Formula & Space group & Functional & Total magnetic moment per atom [Bohr magnetons per atom] \\
\hline
rhombohedral BeSi₂Te & R3m & r²SCAN+rVV10 & 0.0 \\